a free-standing (0001) film of 7 cation layers cut from wurtzite (P63mc) GaN, 2×2 cell, with 3 × (OH⁻ added on the positive face and H⁺ added on the negative face), doped with 1 Al for Ga per 35 Å² cell, dopants in the outermost cation layer at the polarization's negative face by r2SCAN+rVV10 (remark: not checked against measurements; sensitive to the arrangement of H; the k-mesh can miss a band edge) → ionisation energy (polarization's positive face) 5.13 eV, ionisation energy (polarization's negative face) 4.06 eV, electron affinity (polarization's positive face) 2.91 eV, electron affinity (polarization's negative face) 1.84 eV, calculated band gap (counting any surface states) 2.22 eV
zinc-blende Si₀.₅Ge₀.₅ in F4̄3m, Ir_Si defect, ordered alloy, total magnetic moment 1 μB for q = 0 and 0 μB for q = -1 by DD-r2SCAN (remark: the same atoms are lower as another defect; the spin is unsure; such values missed their lab check) → vertical emission energy if radiative (electron capture at charge 0) 0.08 eV, vertical photoionization energy (electron release from charge -1) 0.41 eV, vertical emission energy if radiative (hole capture at charge -1) 0.68 eV, vertical photoionization energy (hole release from charge 0) 1.02 eV
bare wurtzite ZnO(10-10), ordered monolayer of the thiol C12H10S (R-SH → RS* + H*, R = biphenyl-4-yl, H* on a surface anion) by r2SCAN+rVV10 on rev-vdW-DF2 geometries (remark: this kind of calculation missed its lab check) → packing density with the lowest energy per molecule (out of 2.39, 2.98 and 3.98) 2.39 molecules/nm²
amorphous HfO2 with 6.7 OH per nm², surface Hf atom (bonded to 6 O, and to N of the adsorbate; 3.2 Å below the adsorbate-free surface's top heavy atom) beside intact adsorbed MeNH2, coverage 0.84 per nm² by r2SCAN ΔSCF on r2SCAN+rVV10 geometries (remark: its lab check passed, but had no case like this; one small patch, and a learned potential made the glass; its calibration, in a metal, may not carry over; less sure for a transition metal in a compound) → core-level Hf 4f7/2 binding energy (from the vacuum level of the adsorbate-free surface, calibrated to one measured line) 20.74 eV
polar orthorhombic (Pca21) ZrO2 with Tb on 18.8% of the cation sites and compensating vacancies on 4.69% of the O sites, stress-free, one quasi-random Zr26Tb6O61 cell by DFT-r2SCAN (remark: not checked against measurements; the polar phase is strongly distorted; a more distorted form of the stress-free polar phase is lower) → lattice constant a 5.268 Å, lattice constant b 5.149 Å, lattice constant c 5.184 Å
zinc-blende GaAs in F4̄3m, Ga_As-Zn_Ga associate, global-minimum configuration found for each charge state by DFT-HSE06 → lowest principal value of the elastic dipole (positive if it expands the crystal) (charge 0) -0.5 eV, middle principal value of the elastic dipole (positive if it expands the crystal) (charge 0) 3.6 eV, highest principal value of the elastic dipole (positive if it expands the crystal) (charge 0) 8.6 eV
HCHO on MeCp-covered Rh(111) (MeCp coverage 1.9 nm⁻²), surface cell area 1.57 nm² by RPBE//rev-vdW-DF2 (remark: the same calculation in rev-vdW-DF2 missed its lab check on clean surfaces; the clean surface's cell may differ in width) → change in adsorption energy from the clean surface (positive if weaker) 0.03 eV
α-quartz SiO₂ in P3₂21, B_Si-N_O associate, global-minimum configuration found for each charge state by DFT-HSE06 (remark: the supercell may bias an open shell's anisotropy; not checked against measurements) → slope of the formation energy with tensile biaxial strain in the (001) plane (charge -1, Fermi level at the valence band top) 34 meV/%, slope of the formation energy with tensile strain under uniaxial stress along [100] (charge -1, Fermi level at the valence band top, minimum over orientations) 0 meV/%, slope of the formation energy with tensile strain under uniaxial stress along [100] (charge -1, Fermi level at the valence band top, maximum over orientations) 32 meV/%
amorphous Ga-Zn-O with Ga:Zn = 5:1, O atom (bonded to 3 Ga; 2.77 Å from the defect) at interstitial H (charge -1; as H on metal; nearest metals Ga at 1.6 Å, Ga at 1.7 Å, Ga at 2.8 Å, Ga at 3.0 Å and Ga at 3.1 Å) by DFT-r2SCAN (remark: such values missed their lab check; a learned potential made the glass; usually not the lowest form at this charge) → quadrupole coupling C_Q of ¹⁷O 2.43 MHz, field-gradient asymmetry η 0.74
wurtzite GaN in P6₃mc, In_Ga-Nᵢ associate, total magnetic moment 1 μB for q = 0 and 0 μB for q = -1 by HISS + one-dimensional multiphonon theory with HSE06 coupling (remark: the pair isn't bound at some charges; such values missed their lab check badly, and real capture can be far faster) → direct multiphonon capture cross-section at 300 K (electron capture at charge 0) 3.6e-15 cm²
bare Co(0001), C atom (bonded to 3 H and C) of intact adsorbed Pt(MeCp)Me3, coverage 1.19 per nm² by RPBE ΔSCF on r2SCAN+rVV10 geometries (remark: its lab check passed, but had no case like this; at best metastable, as a reacted form is lower) → core-level C 1s binding energy (from the Fermi level, calibrated to one measured line) 285.14 eV
Ta2C in P-3m1, Sn on Ta's site, rich limits set by the pure elements or spontaneous vacancies, ignoring other compounds by RPBE on r2SCAN geometries (remark: not checked against measurements) → solution energy (Ta-rich, Sn from bulk Sn) 3.37 eV, solution energy (C-rich, Sn from bulk Sn) 2.38 eV